First-principles data

Crystal  System  Functional  Remark  Formation energy (charge 0) [eV]
nitrogen incorporated in place of oxygen in a low-density amorphous InGaZnO4 network (mass density 5.53 g/cm³)  at an O site originally bonded to Ga at 1.88 Å, Zn at 1.99 Å, Ga at 2.02 Å, In at 2.31 Å, Fermi level at the conduction band minimum, against ½N2 and ½O2  HSE06  a learned potential made the glass; not checked against measurements, and a related check on crystals missed; a single hole may be bound too weakly; one site in one model  4.87